Simulation summary

We ran r²SCAN+rVV10 on tBuNH2 adsorbed on bare monoclinic HfO2(-111) (coverage 0.76 × 10¹⁴ cm⁻², molecular state) and found that its length of the shortest adsorbate-to-surface N-Hf bond is 2.36 angstrom, its N-H(ads)···O hydrogen bond length (shortest, H···O) is 2.02 angstrom, its largest C-N bond length change upon adsorption is 0.024 angstrom and its largest N-H bond length change upon adsorption is 0.017 angstrom.